Calculated properties

Ru₂BaGe₂ [No. 70] was studied in r2SCAN, from the optical spectrum, where its free-carrier plasma energy equals 1.72 eV.
Within r2SCAN+rVV10, ordered Ge₀.₇₅Si₀.₂₅ [No. 156] is found to have a net magnetic moment μ of 0.00 μB/atom.